## BaAu$_2$VSe$_4$ (space group I222, orthorhombic), (001) surface, 8.3 Å film
HSE results
remark: doubtful: the run may have ended in a false, metastable or unconverged electronic or spin state
calculated band gap: 1.18 eV

## V$_4$Ni$_5$ (space group I4/mmm, tetragonal)
GGA-PBEsol results
density of states within about 0.4 eV of the Fermi level: 1.179 states/eV per atom

## SmNbO$_4$ (samarium niobate) (space group C2/c, monoclinic), (010) surface, 5.5 Å film
r²SCAN results
electron affinity: 6.23 eV

## HfPdCuSi$_2$ (space group I$\bar{4}$m2, tetragonal)
GGA-PBEsol results
elastic constant C33: 281.3 GPa
elastic constant C44: 82.59 GPa
Poisson's ratio (Hill average): 0.323
longitudinal speed of sound in a polycrystal: 5.384 km/s
transverse speed of sound in a polycrystal: 2.751 km/s
elastic Debye temperature: 375.4 K

## Pt$_3$Cu$_2$ (space group P4/m, tetragonal)
GGA-PBEsol results
bulk modulus: 238 GPa

## Ca$_2$Cu$_3$NiAs$_4$ (space group P$\bar{4}$m2, tetragonal), Au$_\text{Cu}$ defect (4-fold site), 1 in 12
r²SCAN results
substitution energy: 0.48 eV

## BaAlGa$_3$O$_7$ (space group P6$_3$, hexagonal)
GGA-PBEsol results
calculated band gap: 3.42 eV

## SrCa$_2$Zn$_3$ (space group P4/mmm, tetragonal), (110) surface, 7.8 Å film
GGA-PBEsol results
work function: 3.04 eV

## TlBC$_4$N$_4$ (thallium tetracyanoborate) (space group C2/c, monoclinic)
HSE results
lattice constant a: 7.233 Å
lattice constant c: 14.84 Å

## Sb$_2$Te$_3$ (antimony telluride) (space group Fdd2, orthorhombic)
DFT-LDA results
lowest optical phonon at the zone centre (negative if imaginary): 40.73 cm⁻¹

## CaZnAsH (space group R-3m), (11-20) surface, 10.2 Å film
HISS results
electron affinity: 2.64 eV

## TiSnS$_3$Se (space group Imm2, orthorhombic), (110) surface, 15.1 Å film
HSE results
calculated smallest direct gap: 1.174 eV

## Fe$_2$PdNi$_5$ (space group Pbam, orthorhombic)
r²SCAN results
density of states within about 0.4 eV of the Fermi level: 0.654 states/eV per atom
spin polarisation near the Fermi level: -58.63 %
largest spin moment on one atom: 3.221 μB

## beta-platinum dioxide (space group Pnnm, orthorhombic), (100) surface, 11.2 Å film
GGA-PBEsol results
surface energy: 1.72 J/m²

## Sc$_3$In$_3$AlN$_7$ (space group R3m, rhombohedral), Sc$_\text{In}^{×}$ defect (site 2 of 3), 42-atom cell, from the pure elements
HSE results
remark: doubtful: it includes the strain energy of another functional's geometry
defect formation energy: -4.82 eV

## Sc3CuZnCd2Si2 (space group Amm2)
MS2 results
remark: doubtful: it includes the strain energy of another functional's geometry
energy of mixing from Sc3CuZn3Si2 and Sc3CuCd3Si2 in the P-62m structure: 4.042 meV/atom